LaGa₂Al (C2/m, No. 12) by DFT (r2SCAN) → electronic DOS at the Fermi energy 0.16 per eV per atom
Sc2NiSn2 (C2/m) by DFT (r2SCAN) → mean atoms-in-molecules (AIM) charge on Sc 1.50 e, mean atoms-in-molecules (AIM) charge on Ni -0.97 e, mean atoms-in-molecules (AIM) charge on Sn -1.01 e